Relaxed structures from a DFT study of an O vacancy near the interface of amorphous Al2O3 on monolayer WSe2

They can include metastable forms and reference structures, such as a clean host or a free molecule. Learned potentials proposed many of the starting structures, and made any amorphous part.

A reaction's end (Al64H10O99Se32W16, charge +2), relaxed in HSE06+D3(BJ):
221
Lattice="13.1978 0 0 0 11.4296 0 0 0 19.3007" pbc="T T T"
Se 0.82 1.01 1.621
Se 4.118 1.024 1.574
Se 7.432 1.024 1.595
Se 10.717 1.022 1.636
Se 2.46 3.864 1.588
Se 5.774 3.866 1.591
Se 9.064 3.884 1.635
Se 0.803 6.729 1.606
Se 4.124 6.711 1.557
Se 7.433 6.72 1.585
Se 10.715 6.75 1.635
Se 2.46 9.593 1.57
Se 5.775 9.592 1.559
Se 9.079 9.596 1.6
Se 12.353 9.606 1.607
Se 12.351 3.901 1.66
W 2.482 0.07 3.236
W 5.766 0.067 3.225
W 4.115 2.921 3.242
W 2.485 5.77 3.23
W 5.77 5.777 3.234
W 0.816 8.648 3.237
W 4.126 8.622 3.2
W 7.413 8.634 3.227
W 9.06 0.063 3.267
W 12.373 0.069 3.279
W 0.828 2.922 3.271
W 7.412 2.92 3.262
W 10.707 2.924 3.29
W 9.064 5.787 3.275
W 12.356 5.793 3.288
W 10.717 8.648 3.276
Se 2.496 9.581 4.85
Se 0.845 1.015 4.908
Se 4.126 1.015 4.89
Se 7.397 1.01 4.905
Se 10.705 1.012 4.935
Se 2.481 3.879 4.91
Se 5.755 3.879 4.899
Se 9.046 3.872 4.926
Se 12.374 3.875 4.935
Se 0.846 6.738 4.87
Se 4.126 6.732 4.871
Se 7.398 6.744 4.896
Se 10.707 6.748 4.938
Se 5.749 9.586 4.858
Se 9.038 9.579 4.899
Se 12.381 9.594 4.917
H 1.179 7.185 7.004
H 1.96 10.246 6.98
H 9.569 5.953 7.342
O 12.459 0.426 7.713
H 7.24 8.102 7.848
O 6.885 9.019 7.84
H 9.209 1.515 7.93
O 1.419 2.278 7.942
O 1.579 10.204 7.865
O 9.597 10.636 7.912
O 9.415 5.26 7.987
O 1.136 7.392 7.957
O 4.116 7.364 8.143
Al 10.751 0.769 8.188
O 6.799 6.186 8.218
O 7.104 3.394 8.314
O 6.633 0.231 8.388
O 4.32 1.821 8.38
O 11.405 2.686 8.397
O 12.025 5.69 8.389
O 12.012 8.902 8.383
Al 7.871 10.447 8.409
Al 13.042 2.003 8.492
O 4.387 4.611 8.507
Al 5.194 8.759 8.541
Al 13.08 10.362 8.461
Al 5.39 3.2 8.698
Al 12.683 7.22 8.727
O 4.192 10.16 8.682
Al 10.841 4.518 8.922
Al 7.864 5.017 8.866
Al 4.986 0.281 9.004
Al 8.389 2.419 8.988
Al 5.261 6.201 8.965
Al 2.573 7.18 8.977
Al 2.63 1.918 9.064
Al 10.521 9.625 9.108
Al 2.428 10.114 9.489
H 7.169 0.843 9.703
O 9.369 3.626 9.705
O 11.247 11.177 9.716
O 2.222 5.687 9.817
O 5.772 7.933 9.934
O 9.786 8.292 9.914
O 2.696 0.374 9.984
O 0.654 10.047 10.027
Al 3.552 4.493 10.143
O 8.231 10.362 10.145
O 2.723 8.432 10.249
O 7.714 1.466 10.29
O 13.174 1.712 10.267
O 2.5 3.065 10.442
O 5.321 3.263 10.503
O 13.179 7.288 10.453
O 5.08 0.562 10.722
O 7.578 4.994 10.672
O 10.61 5.487 10.695
O 4.796 5.74 10.665
Al 0.929 5.877 11.054
Al 11.911 0.751 11.18
Al 8.559 8.943 11.216
O 0.043 4.375 11.302
Al 10.716 7.247 11.309
Al 9.194 4.485 11.379
Al 13.133 9.243 11.419
Al 8.587 0.185 11.485
Al 0.937 2.694 11.543
Al 5.987 4.695 11.604
Al 5.704 7.762 11.621
Al 3.468 0.504 11.657
O 10.171 1.027 11.654
Al 5.909 1.823 11.658
O 11.464 8.828 11.771
O 9.071 7.423 11.994
Al 2.719 8.006 12.035
O 6.893 8.961 12.13
Al 11.719 4.702 12.223
O 10.41 3.509 12.261
O 12.591 10.845 12.265
O 2.061 6.284 12.38
O 9.183 10.125 12.415
O 3.534 10.33 12.383
O 7.084 0.577 12.459
O 1.818 1.063 12.507
O 6.559 3.266 12.63
O 6.402 6.368 12.618
O 1.209 8.785 12.58
O 12.512 1.847 12.664
O 11.65 6.446 12.693
O 4.328 7.74 12.709
O 4.309 1.842 12.757
O 1.818 3.491 13.059
O 4.502 4.752 13.068
Al 10.849 10.002 13.106
O 8.695 5.123 13.152
Al 8.054 6.746 13.166
Al 10.551 1.928 13.254
Al 0.275 0.528 13.505
Al 2.657 5.087 13.711
O 8.722 2.228 13.805
Al 5.011 6.407 13.846
Al 7.108 9.542 13.802
Al 2.765 1.946 13.871
O 12.241 4.285 13.859
Al 5.258 3.235 13.958
O 10.784 0.101 14.053
Al 7.486 1.039 14.09
Al 3.837 10.304 14.076
Al 8.153 3.84 14.193
Al 11.757 7.062 14.316
Al 1.1 8.982 14.314
Al 0.506 3.557 14.382
O 7.824 7.982 14.396
O 10.926 8.679 14.401
O 5.469 9.88 14.654
O 0.434 10.561 14.713
O 7.826 10.868 14.719
O 3.296 0.428 14.832
O 0.93 1.867 14.839
O 3.539 6.199 14.826
O 6.117 1.805 14.915
O 3.673 3.184 14.935
O 6.564 4.317 14.881
O 2.788 9.075 14.871
O 10.957 2.33 15.015
O 1.411 4.935 15.018
O 0.149 7.645 14.975
Al 11.23 4.051 15.328
O 11.019 5.906 15.47
O 5.82 6.898 15.494
Al 10.599 0.652 15.739
O 9.258 4.139 15.783
Al 7.522 7.605 16.144
Al 10.515 8.951 16.137
O 12.809 3.619 16.24
O 8.882 1.191 16.354
Al 4.34 6.427 16.358
Al 5.677 10.131 16.443
O 12.203 0.53 16.542
O 9.367 7.702 16.543
O 9.855 10.482 16.5
Al 8.165 10.912 16.484
Al 3.163 0.515 16.604
Al 6.564 4.706 16.593
Al 0.149 10.586 16.552
Al 6.033 1.749 16.685
Al 0.25 1.858 16.655
Al 3.595 3.466 16.7
Al 0.885 4.836 16.703
Al 9.605 5.941 16.671
Al 2.958 8.964 16.68
Al 0.13 7.821 16.799
O 7.122 9.214 16.785
O 7.745 5.955 16.92
O 12.095 9.083 16.904
Al 8.887 2.796 16.983
O 4.797 4.79 16.993
O 1.279 9.183 17.032
O 3.996 10.387 16.979
O 6.537 0.134 17.059
O 1.466 0.509 17.056
O 4.288 1.855 17.133
O 7.094 3.092 17.253
O 2.012 3.643 17.328
O 3.702 7.615 17.356
O 0.329 6.27 17.458
O 10.181 2.858 18.13
O 10.439 5.421 18.114
H 11.348 5.729 18.182
H 11.759 2.341 18.331
H 10.356 3.807 18.341
O 12.748 2.17 18.392
H 13.117 2.875 18.935

A reaction's end (Al64H10O99Se32W16, charge +2), relaxed in HSE06+D3(BJ):
221
Lattice="13.1978 0 0 0 11.4296 0 0 0 19.3007" pbc="T T T"
Se 5.916 9.988 1.535
Se 0.979 1.406 1.607
Se 4.26 1.425 1.555
Se 7.575 1.424 1.561
Se 10.863 1.403 1.617
Se 2.606 4.27 1.573
Se 5.917 4.271 1.569
Se 9.207 4.277 1.607
Se 12.506 4.278 1.612
Se 0.956 7.127 1.581
Se 4.268 7.112 1.551
Se 7.575 7.119 1.563
Se 10.861 7.135 1.591
Se 2.607 9.991 1.56
Se 9.221 9.991 1.563
Se 12.506 9.997 1.576
W 2.63 0.47 3.224
W 5.913 0.469 3.194
W 9.203 0.458 3.231
W 0.973 3.319 3.249
W 4.262 3.323 3.221
W 7.556 3.316 3.233
W 2.624 6.172 3.22
W 5.917 6.178 3.218
W 9.213 6.182 3.243
W 12.506 6.183 3.248
W 0.959 9.04 3.22
W 4.272 9.025 3.189
W 7.561 9.036 3.2
W 10.861 9.039 3.235
W 12.521 0.459 3.25
W 10.856 3.314 3.253
Se 2.635 9.982 4.838
Se 5.902 9.997 4.829
Se 0.982 1.411 4.891
Se 4.28 1.416 4.869
Se 7.547 1.406 4.874
Se 10.852 1.401 4.899
Se 2.624 4.275 4.891
Se 5.905 4.276 4.876
Se 9.197 4.264 4.89
Se 12.513 4.271 4.901
Se 0.977 7.134 4.865
Se 4.273 7.135 4.862
Se 7.554 7.145 4.873
Se 10.858 7.14 4.9
Se 9.193 9.987 4.865
Se 12.515 9.985 4.885
H 2.038 10.351 7.015
H 1.295 7.261 7.223
H 7.369 8.601 7.432
H 9.512 6.205 7.54
O 6.791 9.32 7.724
O 12.584 0.527 7.782
O 1.668 10.291 7.907
O 9.446 5.362 7.991
O 9.351 9.437 7.973
O 9.226 0.731 8.149
O 1.557 2.344 8.065
O 12.28 8.874 8.143
O 6.961 3.173 8.202
O 6.811 5.886 8.169
O 1.241 7.301 8.189
Al 10.931 0.969 8.341
O 11.596 2.777 8.333
O 4.345 1.72 8.437
O 4.264 7.384 8.412
Al 8.112 10.585 8.38
O 6.82 0.462 8.482
O 12.111 5.643 8.465
Al 13.122 10.399 8.476
Al 13.193 2.044 8.582
O 4.249 4.513 8.584
Al 5.316 3.142 8.694
Al 10.866 4.457 8.737
Al 7.924 4.682 8.721
Al 5.408 8.764 8.698
Al 8.028 1.872 8.812
Al 5.257 5.963 8.762
O 4.357 10.169 8.814
Al 12.62 7.215 8.885
Al 10.713 9.258 8.934
Al 5.185 0.279 9.072
O 9.244 3.312 9.128
Al 2.728 1.885 9.175
Al 2.658 7.181 9.224
Al 2.522 10.174 9.48
O 11.312 10.914 9.55
O 10.926 7.832 9.936
H 10.921 2.013 10.002
O 2.738 0.367 10.129
O 2.403 5.706 10.135
O 6.324 8.147 10.067
O 0.683 10.072 10.084
O 8.127 10.338 10.188
H 10.423 1.513 10.272
O 2.856 8.584 10.33
O 13.17 1.587 10.369
Al 3.681 4.456 10.39
O 5.304 3.297 10.531
O 2.567 3.021 10.565
O 7.707 4.648 10.606
O 10.485 4.973 10.58
O 5.071 5.839 10.585
O 0.185 7.288 10.575
O 7.924 1.801 10.669
O 5.164 0.599 10.788
Al 9.087 3.53 10.921
Al 10.331 6.693 11.093
Al 11.876 0.228 11.209
Al 0.967 5.788 11.238
Al 7.819 8.89 11.155
O 13.195 4.258 11.287
Al 0.06 8.942 11.288
Al 8.439 0.078 11.516
Al 1.005 2.665 11.499
Al 5.613 7.444 11.533
Al 6.205 1.806 11.575
Al 6.169 4.63 11.561
O 8.756 7.358 11.581
Al 3.58 0.519 11.742
O 10.134 0.481 11.804
O 11.909 9.894 11.998
O 10.341 3.075 12.124
Al 11.55 4.441 12.101
Al 2.971 8.615 12.12
O 6.486 8.837 12.328
O 11.387 6.325 12.518
O 8.765 9.842 12.531
O 3.618 10.277 12.492
O 7.016 0.457 12.557
O 1.835 0.918 12.625
O 6.416 6.19 12.636
O 4.23 7.529 12.629
O 1.27 8.849 12.575
O 12.355 1.135 12.748
O 6.586 3.229 12.671
O 1.775 6.097 12.692
O 4.266 1.808 12.854
O 4.395 4.657 12.979
O 1.704 3.339 13.121
Al 8.077 6.681 13.108
Al 10.459 9.925 13.164
Al 10.49 1.584 13.321
O 8.797 5.161 13.404
Al 0.444 0.51 13.744
O 12.102 4.061 13.754
Al 2.56 5.008 13.796
Al 4.954 6.276 13.827
Al 7.138 9.488 13.823
Al 2.758 1.92 13.925
O 8.66 2.128 13.863
Al 5.197 3.149 13.937
Al 7.42 0.949 14.184
Al 8.093 3.787 14.169
Al 11.604 6.904 14.196
Al 3.849 10.309 14.243
O 10.499 11.31 14.209
O 10.746 8.509 14.288
Al 1.046 8.849 14.306
Al 0.403 3.504 14.435
O 7.842 7.902 14.362
O 0.373 10.445 14.707
O 2.754 9.006 14.843
O 5.439 9.829 14.771
O 7.764 10.799 14.84
O 3.209 0.393 14.925
O 0.859 1.812 14.934
O 6.479 4.209 14.895
O 3.527 6.063 14.872
O 0.005 7.532 14.864
O 6.037 1.707 14.973
O 10.921 2.136 15.018
O 3.616 3.163 14.972
O 1.326 4.826 15.104
Al 11.105 3.888 15.29
O 10.98 5.757 15.402
O 5.793 6.822 15.46
O 9.237 3.989 15.845
Al 10.501 0.513 15.863
Al 7.483 7.488 16.104
Al 10.42 8.829 16.081
O 12.693 3.524 16.225
Al 4.345 6.349 16.372
O 8.846 1.073 16.508
O 9.323 7.56 16.501
Al 5.627 10.007 16.548
O 12.139 0.409 16.589
Al 6.508 4.588 16.608
Al 9.557 5.803 16.628
O 9.778 10.328 16.606
Al 0.065 10.455 16.566
Al 8.095 10.791 16.597
Al 3.083 0.442 16.707
Al 5.959 1.642 16.741
Al 0.162 1.768 16.738
Al 3.522 3.403 16.746
Al 0.018 7.678 16.704
Al 2.901 8.861 16.669
Al 0.774 4.71 16.765
O 12.02 8.972 16.805
O 7.081 9.081 16.837
O 7.696 5.834 16.899
O 1.199 9.023 16.939
O 4.747 4.712 17.041
O 3.909 10.299 17.012
O 1.373 0.385 17.107
Al 8.818 2.701 17.073
O 6.462 0.028 17.16
O 4.21 1.784 17.184
O 7.026 2.989 17.294
O 3.707 7.556 17.35
O 1.908 3.498 17.361
O 0.227 6.175 17.456
O 10.418 5.369 18.087
H 11.323 5.689 18.149
O 10.118 2.829 18.208
O 12.62 2.145 18.416
H 11.62 2.337 18.36
H 10.304 3.794 18.355
H 13.009 2.807 19
